Calculated properties

Task: estimate the PBEsol on r2SCAN geometries result for potassium in place of an copper atom in amorphous Cu50Ta50 (mean value over the sites sampled) (remark: the same calculation in r2SCAN missed its lab check; a learned potential made the glass; some hops differ from the host atom's; only 1 site gave a value; sites were chosen for an easy hop of the host's atom).
Answer: excess activation energy of vacancy-mediated hopping over Cu's own (hop barrier difference less vacancy binding) -0.69 eV

Q: What does PBEsol on r2SCAN geometries give for platinum in place of an copper atom in amorphous Cu50Zr50 (mean value over the sites sampled) (remark: the same calculation in r2SCAN missed its lab check; a learned potential made the glass; some hops end in hardly any well; sites were chosen for an easy hop of the host's atom)?
A: The excess activation energy of vacancy-mediated hopping over Cu's own (hop barrier difference less vacancy binding) is 0.04 eV.